{"formula": "gas-phase reaction Sc(Me-amd)3 → Sc(CH3NC(CH3)NCH2)(Me-amd)2 + H", "case": "Me-amd: N,N'-dimethylacetamidinate", "xc": "r²SCAN-D4//PBE0-D3(BJ)", "remark": "not checked against measurements", "enthalpy change for the reaction at 298 K [kJ mol⁻¹]": 334.4}
{"formula": "a-In-Ga-O (cation ratio In:Ga = 3:1)", "case": "54 In atoms, non-defective cell, melt-quench realization 4", "xc": "r²SCAN", "remark": "not checked against measurements; a learned potential made the glass", "mean initial-state In 1s BE shift of the 20 atoms with 5 O nearest neighbors (vs. the overall In mean) [eV]": 0.12, "mean initial-state In 1s BE shift of the 33 atoms with 6 O nearest neighbors (vs. the overall In mean) [eV]": -0.08}
{"formula": "molybdenum (Mo)", "sg": "No. 229", "case": "[01-1]-oriented step edge, as found on vicinal surfaces inclined toward (111), on the (211) face, unreconstructed monolayer-high step modeled by a (855) vicinal slab with 11.7 Å terraces, at the Mo site having 13 neighbors within a radius of 3.25 Å", "xc": "GGA-PBEsol", "displacement u_⊥ from the bulk lattice site (normal to the vicinal plane, positive outwards) [angstrom]": 0.09, "average bond length change relative to bulk [%]": -0.8, "centre of the occupied d band (ε_d − E_F) [eV]": -2.66}
{"formula": "monoclinic (P21/c) HfO2 with Y on 3.12% of the cation sites and Ta on 3.12% of the cation sites", "case": "stress-free, one quasi-random Hf30YTaO64 cell", "xc": "HSE06 on r²SCAN+rVV10 geometries", "remark": "not checked against measurements", "E − E_Pca2_1 [meV per formula unit]": -65.6}
{"formula": "neutral As atom interacting with a neutral Y atom in vacuum", "case": "lowest potential curve found, separated-atom asymptote set to zero", "xc": "scalar-relativistic ωB97M-V", "remark": "not checked against measurements", "interaction energy at a separation of 1.3 Å [eV]": 46.98, "interaction energy at a separation of 1.4 Å [eV]": 30.92, "interaction energy at a separation of 1.5 Å [eV]": 20.43, "interaction energy at a separation of 1.6 Å [eV]": 12.93, "interaction energy at a separation of 1.8 Å [eV]": 4.275, "interaction energy at a separation of 2 Å [eV]": -0.093}
{"formula": "boron-doped amorphous silica (4 B per 15 Si, Si30B8O72 supercell)", "case": "reaction B-O + H2O → B-OH + H-O of one molecule with one B-O bond, single representative site, bond length 1.36 Å, bond angle 150° at the leaving O, nearest neighbors 3 O for the attacked B and 1 B and 1 Si for the leaving O", "xc": "r²SCAN on r²SCAN+rVV10 geometries", "remark": "not checked against measurements; the glass is a bond-switching model", "energy of the molecular precursor state relative to the gas-phase molecule plus the empty glass [eV]": -0.37}
{"formula": "the gas-phase dissociative electron attachment e⁻ + InOF → InF⁻ + O", "xc": "CCSD(T)//ωB97X-D3(BJ)", "remark": "not checked against measurements", "thermodynamic threshold (T = 0 K) [eV]": 1.83}
{"formula": "α-cristobalite SiO2(101) with a single-silanol density of 4.9 nm⁻²", "case": "reaction O-SiHMe2* + H → O-SiMe2* + H2 (hydrogen abstraction by a radical; following O-H* + SiH2Me2 → O-SiHMe2* + H2; the grafted Si is bonded to one O of the surface), A_cell = 1.63 nm²", "xc": "rev-vdW-DF2//r²SCAN+rVV10", "remark": "not checked against measurements; no saddle was found", "overall ΔE‡ including the desorption step (greatest rise from any state to any that follows it) [eV]": 0.04}
{"formula": "(CH3)3CNH2 on the (111) surface of copper", "xc": "RPBE//rev-vdW-DF2", "remark": "the same calculation in rev-vdW-DF2 missed its lab check", "adsorption energy ΔE_ads (exothermic negative) [eV]": 0.03, "energy of formation from CH4(g), NH3(g) and H2(g) [eV]": 3.35}
{"formula": "HZO (HfZrO4)", "sg": "No. 7", "case": "V_O, O site, 2 Hf + 1 Zr neighbours at a mean 2.11 Å, net moment 0 μB at charge +2 and 1 μB at charge +1", "xc": "r²SCAN", "remark": "the host also self-traps holes; such barriers missed their lab check, and real ones can be far lower", "classical hole-capture energy barrier from the crossing of the configuration-coordinate curves, initial charge +1 [eV]": 0.92, "hole capture barrier from Marcus theory (initial charge state +1) [eV]": 0.79}
{"formula": "amorphous Ga-Zn oxide (Ga:Zn = 1:2)", "case": "O atom (bonded to 1 Ga and 3 Zn; 2.85 Å from the defect) (the higher in shift of 2 such) at an O vacancy holding two H (charge +2; as one H on metal and a hydroxyl; the missing O was bonded to 2 Ga and 1 Zn; nearest metals Ga at 1.8 Å, Ga at 1.9 Å, Zn at 2.3 Å, Zn at 2.7 Å and Zn at 3.6 Å)", "xc": "r²SCAN", "remark": "not checked against measurements; a learned potential made the glass; without the cell's charged background, about 0.2 eV higher per unit of positive charge; with the core hole its sign may differ", "O 1s BE shift (initial state only) vs. mean O BE of the defect-free film [eV]": 0.93, "ΔE_B(O 1s, initial state) with respect to the same site in the defect-free cell [eV]": 0.44}
{"formula": "SiH3SiH2SiH2* → SiH3SiH2* + SiH2* on Si-terminated C54-TiSi2(111)", "xc": "harmonic transition-state theory on r²SCAN+rVV10//rev-vdW-DF2", "remark": "the same calculation in rev-vdW-DF2 missed its lab check on barriers", "log10 of the forward rate coefficient in s⁻¹ at 200 °C": 6.6, "log10 of the forward rate coefficient in s⁻¹ at 300 °C": 7.8, "log10 of the forward rate coefficient in s⁻¹ at 400 °C": 8.6, "log10 of the reverse reaction rate per site in s⁻¹ at unit coverages and 300 °C": 6.4}
{"formula": "layer of adsorbed NH3 on Mo/Si-terminated tetragonal MoSi2(110)", "case": "slab cell with a surface area of 1.25 nm²", "xc": "rev-vdW-DF2", "remark": "a forced packing, past saturation; the program warned about an electronic state", "work function for an areal density of 6.4 adsorbates per nm² [eV]": 2.47, "mean Bader charge per adsorbate at 6.4 per nm² [e]": -0.10, "work function for an areal density of 7.2 adsorbates per nm² [eV]": 2.51, "mean Bader charge per adsorbate at 7.2 per nm² [e]": -0.12}
{"formula": "polar orthorhombic HfO2 (space group Pca2_1) with 3.12% of the cations replaced by Nb and 1.56% of the anions replaced by N", "case": "cell relaxed to zero stress, single Hf31NbO63N SQS, all units switched together through Pbcm, oxygen penetrating the cation planes", "xc": "DFT-LDA", "remark": "the same calculation in r2SCAN+rVV10 missed its lab check; real films switch at far lower fields", "theoretical intrinsic coercivity from the steepest slope of the polarization-reversal path, forward [MV/cm]": 20.9, "intrinsic coercive field for backward switching, from the steepest slope of the energy path [MV/cm]": 20.7}
{"formula": "elemental silver (Ag)", "sg": "No. 225", "case": "Ag-site Se at the energy barrier top for 1/6[11-2] shear on (111)", "xc": "r²SCAN", "remark": "not checked against measurements", "E_seg at the site nearest the fault plane, negative for binding [eV]": -0.089, "change in fault energy per 1% of sites, estimated for a dilute random solid solution [mJ/m²]": -3.5}
{"formula": "a-Si3N4 with 4.3 NH2/nm² and 4.3 NH/nm²", "case": "full inhibitor layer of 1-octanethiol (bound by OctSH + NH2* → C8H17S* + NH3), 1.16 nm² supercell, coverage of 3.4 molecules/nm²", "xc": "optB88-vdW//r²SCAN+rVV10", "remark": "r2SCAN+rVV10 missed its lab check on layers' densities and losses; one patch of a glass that a learned potential made; the slab has a lower form; this layer may not form", "layer-averaged reaction energy per molecule [eV]": -0.75, "reaction energy for returning the most weakly bound molecule to the layer [eV]": -0.83}
{"formula": "diamond cubic Si", "sg": "Fd-3m", "case": "O on Si's site, neutral, O relaxed off the site, like an interstitial beside a vacancy, 1e20 defects/cm³", "xc": "PBEsol (partly with r²SCAN force constants) + T-matrix and Boltzmann transport", "remark": "the same calculation in r2SCAN missed its lab check; from a small supercell, whose images affect the defect strongly", "phonon thermal conductivity at 200 K [W m⁻¹ K⁻¹]": 54.5, "phonon thermal conductivity at 400 K [W m⁻¹ K⁻¹]": 33.6, "phonon thermal conductivity at 600 K [W m⁻¹ K⁻¹]": 25.2}
{"formula": "gas-phase dissociative electron attachment e⁻ + AlMe(OH) → Al(OH) + CH3⁻", "xc": "ωB97M-V//ωB97X-D3(BJ)", "remark": "not checked against measurements", "thermodynamic threshold (T = 0 K) [eV]": 1.21}
{"formula": "Sn-doped t-Hf0.5Zr0.5O2 (P42/nmc, 6.25% Sn on cation sites)", "case": "in-plane lattice fixed to the polar phase's (111) plane at 0% biaxial strain, most stable orientation of this phase, one Hf15Zr15Sn2O64 special quasirandom structure", "xc": "r²SCAN+rVV10", "mean net Bader charge of Sn [e]": 2.59, "mean net Bader charge of Hf [e]": 2.74, "mean net Bader charge of Zr [e]": 2.70, "mean net Bader charge of O [e]": -1.35}
{"formula": "the reaction AlBr* → Al* + Br* on Al-terminated Al3Ta(110)", "xc": "harmonic transition-state theory on r²SCAN+rVV10//rev-vdW-DF2", "remark": "the same calculation in rev-vdW-DF2 missed its lab check on barriers; the surface itself rearranges; the saddle is mainly another motion than the bond's breaking", "log10 of the forward rate coefficient in s⁻¹ at 200 °C": 11.2, "log10 of the forward rate coefficient in s⁻¹ at 300 °C": 11.4, "log10 of the forward rate coefficient in s⁻¹ at 400 °C": 11.6}
{"formula": "wurtzite ZnO", "sg": "P63mc", "case": "interstitial N, charge 0, Cs symmetry, atom: the defect's N, with 1 O and 2 Zn as neighbours", "xc": "r²SCAN", "Einstein frequency along the stiffest axis (all other atoms fixed) [1/cm]": 843, "ν̃_E (intermediate-stiffness axis, all other atoms fixed) [1/cm]": 654, "Einstein-oscillator wavenumber ν̃_E for one atom vibrating along its axis of smallest force constant in an otherwise rigid lattice [1/cm]": 231}
{"formula": "reaction Ir(Me-amd)* + H* → Ir* + HMe-amd* on Ir(111)", "case": "HMe-amd: N,N'-dimethylacetamidine, Me-amd: N,N'-dimethylacetamidinate", "xc": "rev-vdW-DF2", "remark": "this method puts whole depositions too far uphill", "Δ_rE for separately adsorbed species [eV]": 0.40}
{"formula": "non-crystalline InGaZnO4 formed by cooling at 270 kelvin per picosecond", "case": "O atom (bonded to 1 In and 2 Ga; 3.11 Å from the defect) at interstitial H (charge -1; as a hydroxyl; nearest metals Ga at 2.5 Å, Ga at 2.6 Å, Zn at 2.6 Å, In at 2.7 Å and Ga at 2.8 Å)", "xc": "r²SCAN", "remark": "not checked against measurements; a learned potential made the glass; it may ionize in a larger cell; metals trap two of the electrons, and in HSE06 such forms are almost never as stable as charge +1; includes a lasting rearrangement of the glass; without the cell's charged background, about 0.2 eV higher per unit of positive charge; with the core hole its sign may differ", "O 1s BE shift (initial state only) vs. mean O BE of the defect-free film [eV]": 0.20, "ΔE_B(O 1s, initial state) with respect to the same site in the defect-free cell [eV]": -0.08}
{"formula": "zinc-blende SiGe", "sg": "F-43m", "case": "B on Si's site next to a vacancy of Ge, an ordered alloy, net spin 0 μB at charge -1 and 1 μB at charge -2", "xc": "HSE", "remark": "the same atoms are lower as another defect; the spin is unsure; the pair isn't bound at some charges; such energies were too low in their lab check", "vertical excitation energy from the defect level to the CBM, initial charge state -2 [eV]": 0.32, "E_em for hole capture at q = -2 (vertical, if radiative) [eV]": 0.77}
{"formula": "aqueous-phase Ge–H bond breaking by F⁻ attack on a GeH2(GeH3)–H cluster representing germanium", "case": "3 extra explicit H2O, [etchant] = 1 M, direct route, no adduct", "xc": "r²SCAN-D4/SMD//B3LYP-D4", "remark": "this method missed its lab check; the change with temperature is unreliable; ωB97M-V's barriers for Ge and SiGe are far above those from measured etch rates", "common logarithm of the transition-state theory (TST) rate per bond per second in 1 molar etchant at 80 °C": -11.9}
{"formula": "1L H-MoSTe (Te-Mo-S, Te side down) on 1L WSe2 in the AbA CaC configuration", "case": "stacking sequence read from the bottom up, capital letters denote anions, lattice-matched by strain", "xc": "HSE06 on r²SCAN+rVV10 geometries", "remark": "not checked against measurements", "valence band maximum at the Γ point with respect to the top-surface vacuum level [eV]": -6.368, "VBM weight on layer 1 from the bottom [%]": 2, "VBM weight on layer 2 from the bottom [%]": 98, "CBM at K vs. vacuum (top surface) [eV]": -5.091, "layer 1 character of the conduction-band minimum (bottom layer = 1) [%]": 100, "layer 2 character of the conduction-band minimum (bottom layer = 1) [%]": 0.00}
{"formula": "surface reaction Al(CH3)2ClF* → Al(CH3)2Cl* + F* on the Al-terminated γ-TiAl(110) surface", "xc": "harmonic transition-state theory on RPBE//rev-vdW-DF2", "log10 of the forward rate coefficient in s⁻¹ at 200 °C": -0.1, "log10 of the forward rate coefficient in s⁻¹ at 300 °C": 2.3, "log10 of the forward rate coefficient in s⁻¹ at 400 °C": 4.0, "log10 of the reverse reaction rate per site in s⁻¹ at unit coverages and 300 °C": 8.7}
{"formula": "neutral H atom interacting with a neutral Ca atom in vacuum", "case": "lowest potential curve found, separated-atom asymptote set to zero", "xc": "scalar-relativistic MP2", "remark": "not checked against measurements", "interaction energy at a separation of 0.25 Å [eV]": 352.2, "interaction energy at a separation of 0.3 Å [eV]": 248.6, "interaction energy at a separation of 0.35 Å [eV]": 179.2, "interaction energy at a separation of 0.4 Å [eV]": 131.0, "interaction energy at a separation of 0.45 Å [eV]": 97.04, "interaction energy at a separation of 0.5 Å [eV]": 72.92}
{"formula": "transition state of the gas-phase reaction Ru(C2H5)Cp(CO)2 + SiH(OSiH3)3 → RuHCp(CO)2 + Si(OSiH3)3(CH2CH3)", "case": "singlet path; second reactant: a molecular model of a hydride; surface modeled: silica", "xc": "ωB97X-D3(BJ)", "forming Si–C bond length [angstrom]": 2.12, "Mayer bond order (MBO) of the Si–C bond being formed": 0.57}
{"formula": "beta-gallia", "case": "Fe_Ga, octahedral Ga site, charge +2, 3 unpaired electrons, no free-carrier scattering, 1e20 defects/cm³, 300 K, relaxation-time approximation", "xc": "HSE06 (partly with r²SCAN force constants) + T-matrix and Boltzmann transport", "remark": "the same calculation in r2SCAN missed its lab check on dopants that give free carriers; the defect's scattering is probably a little low; leaves out scattering by the defect's spin or reorientation; the change in the bonds probably reaches beyond the atoms calculated", "phonon frequency at 50% thermal conductivity accumulation [THz]": 2.1, "phonon mean free path at 50% cumulative thermal conductivity [nm]": 74}
{"formula": "surface reaction SiN_ads → N_ads + Si_ads on the mixed Co–Si termination of CoSi(100)", "xc": "r²SCAN+rVV10//rev-vdW-DF2", "remark": "not checked against measurements; the energy of spin polarization is rev-vdW-DF2's; the slab's lower magnetic state isn't used", "Δ_rE for separately adsorbed species [eV]": 0.45}
{"formula": "180° domain wall on (100) in polar orthorhombic (Pca21) Hf0.5Zr0.5O2", "case": "with the tetragonal pattern reversed and the polar layers in register, cations ordered in planes that alternate along c", "xc": "r²SCAN", "remark": "not checked against measurements", "E_DW [mJ/m²]": 282.7, "barrier for the whole wall to move one step, with oxygen staying in its cation tetrahedron [mJ/m²]": 922.0, "polarization change across the domain wall, O staying in its cation tetrahedron [μC cm⁻²]": 103.7}